Computed values

* V2O5 (Pmmn), -1% uniaxial strain along [100]: PET-OMAD-S (machine-learned potential) (remark: doubtful: it relaxed to a cell whose proportions differ from the given one's by over 8%) energy relative to the unstrained cell 0.700 meV/atom, uniaxial stress, positive in tension -1.658 GPa
* 4H-Ge, under biaxial strain of +1% in the (0001) plane: BLYP energy relative to the unstrained cell 1.863 meV/atom, mean in-plane stress, positive in tension 1.141 GPa
* GeSiO4 (Cmmm), +0.8% biaxial strain in the (001) plane: DFT (r2SCAN) energy relative to the unstrained cell 1.327 meV/atom, mean in-plane stress, positive in tension 3.857 GPa
* Sr2TiRuO6 (P4/mmm), +3% uniaxial strain along [100]: SevenNet-l3i5 (machine-learned potential) energy relative to the unstrained cell 6.591 meV/atom, uniaxial stress, positive in tension 5.685 GPa
* ReMoS2Se2, two-dimensional structure, both in-plane lattice constants changed by +0.5%: PET-MAD-S 1.6 (machine-learned potential) energy relative to the unstrained cell 0.521 meV/atom, mean in-plane stress, positive in tension 0.547 N/m
* TaNbV2O10 (Amm2), +2% biaxial strain in the (001) plane: SevenNet-l3i5+D3(BJ) (machine-learned potential) energy relative to the unstrained cell 6.183 meV/atom, mean in-plane stress, positive in tension 3.070 GPa
* orthorhombic TiWAl (#42), -0.8% strain applied along the [010] axis: PET-MAD-S 1.6 (machine-learned potential) energy relative to the unstrained cell 0.755 meV/atom, uniaxial stress, positive in tension -1.878 GPa
* monoclinic Al6Ga2P7N (#8), [001]–[010] shear strain: +3%: PET-OMat-S+D3(BJ) (machine-learned potential) energy relative to the unstrained cell 2.153 meV/atom, shear stress 1.228 GPa
* La5Si3 (I4/mcm), +1.2% shear strain between [100] and [001]: PET-MAD-S 1.6 (machine-learned potential) energy relative to the unstrained cell 0.376 meV/atom, shear stress 0.345 GPa
* monoclinic ordered Cd0.5Zn0.5O (#8), [010]–[100] shear strain: +3.38%: SevenNet-0 (machine-learned potential) energy relative to the unstrained cell 1.224 meV/atom, shear stress 0.798 GPa
* cubic ordered Mg0.75Zn0.25O (#221), under biaxial strain of +0.8% in the (001) plane: DFT (LDA) energy relative to the unstrained cell 1.201 meV/atom, mean in-plane stress, positive in tension 2.515 GPa
* monoclinic AlB2N3 (#8), [010]–[100] shear strain: +3.6%: rev-vdW-DF2 energy relative to the unstrained cell 1.966 meV/atom, shear stress 2.001 GPa
* anatase TiO2 (I41/amd), +2% biaxial strain in the (001) plane: DFT-PBEsol energy relative to the unstrained cell 7.918 meV/atom, mean in-plane stress, positive in tension 5.822 GPa
* orthorhombic GaAlNP (#26), +1.5% biaxial strain in (001), no Poisson relaxation: RPBE+D3 energy relative to the unstrained cell 5.849 meV/atom, mean in-plane stress, positive in tension 3.920 GPa
* CoNi3Ge2Si2 (Pm), +1.2% biaxial strain in the (001) plane: SevenNet-0 (machine-learned potential) energy relative to the unstrained cell 1.622 meV/atom, mean in-plane stress, positive in tension 1.667 GPa
* β-quartz SiO2, under biaxial strain of -1.6% in the (0001) plane: Vashishta (force field) energy relative to the unstrained cell 1.795 meV/atom, mean in-plane stress, positive in tension -1.354 GPa
* lanarkite (Pb2SO5), +2% biaxial strain in (001), no Poisson relaxation: PW91 energy relative to the unstrained cell 2.829 meV/atom, mean in-plane stress, positive in tension 1.593 GPa
* rhombohedral MgInAlO4 (#160), uniaxially strained by +2% along [1-100], zero transverse strain: MACE-MPA-0 (machine-learned potential) energy relative to the unstrained cell 3.298 meV/atom, uniaxial stress, positive in tension 4.499 GPa
* trigonal Cd2ZnSeTe2 (#156), under biaxial strain of -1.6% in the (10-10) plane: PET-OMAD-S (machine-learned potential) energy relative to the unstrained cell 3.431 meV/atom, mean in-plane stress, positive in tension -1.142 GPa
* trigonal ordered InP0.5As0.5 (#156), -1% strain applied along the [0001] axis: DFT (LDA) energy relative to the unstrained cell 0.841 meV/atom, uniaxial stress, positive in tension -1.063 GPa
* trigonal Sn2GeSe3 (#164), under biaxial strain of -1.5% in the (0001) plane: DFT-PBE energy relative to the unstrained cell 3.198 meV/atom, mean in-plane stress, positive in tension -1.287 GPa
* monoclinic InAl5N6 (#8), under biaxial strain of +1.2% in the (100) plane: DFT-PBEsol energy relative to the unstrained cell 3.320 meV/atom, mean in-plane stress, positive in tension 4.023 GPa
* CuPt-ordered Ga0.5Al0.5As, +3.6% biaxial strain in (0001), no Poisson relaxation: GFN1-xTB (tight binding) energy relative to the unstrained cell 23.92 meV/atom, mean in-plane stress, positive in tension 4.282 GPa
* orthorhombic PbTiO4 (#65), under biaxial strain of +2.4% in the (001) plane: PET-MAD-S 1.6 (machine-learned potential) energy relative to the unstrained cell 11.06 meV/atom, mean in-plane stress, positive in tension 5.816 GPa
* orthorhombic Ru3Ni (#36), -3% strain applied along the [001] axis: PET-OMat-S (machine-learned potential) energy relative to the unstrained cell 14.01 meV/atom, uniaxial stress, positive in tension -11.66 GPa
* zinc blende GaAs (#216), uniaxially strained by -4.5% along [111], zero transverse strain: DFT-PBE energy relative to the unstrained cell 21.18 meV/atom, uniaxial stress, positive in tension -6.384 GPa
* ordered TiS1.5Se0.5, two-dimensional structure, uniaxial ε = +2% along the shortest lattice translation: MACE-MPA-0 (machine-learned potential) energy relative to the unstrained cell 2.774 meV/atom, uniaxial stress, positive in tension 1.333 N/m
* cubic Sr2MgIrO6 (#225), under biaxial strain of -1% in the (111) plane: PET-OMat-S (machine-learned potential) energy relative to the unstrained cell 1.990 meV/atom, mean in-plane stress, positive in tension -2.529 GPa
* FePtPd2Ni4 (Pmm2), +1% biaxial strain in the (010) plane: EAM (force field) energy relative to the unstrained cell 1.171 meV/atom, mean in-plane stress, positive in tension 1.452 GPa
* L12 Ni3Fe, under biaxial strain of +3% in the (001) plane: SevenNet-l3i5 (machine-learned potential) energy relative to the unstrained cell 12.35 meV/atom, mean in-plane stress, positive in tension 5.546 GPa
* Ga2SeS (P-6m2), -1.5% biaxial strain in the (0001) plane, other dimensions held: PBE+D3(BJ) energy relative to the unstrained cell 4.782 meV/atom, mean in-plane stress, positive in tension -2.077 GPa
* tetragonal ordered In0.5Sc0.5N (#115), under biaxial strain of +1% in the (001) plane: DFT-PBEsol energy relative to the unstrained cell 1.048 meV/atom, mean in-plane stress, positive in tension 1.203 GPa